orthorhombic HfVAl (space group Cmcm) | DFT (PBE) | volume 17.1 Å³ per atom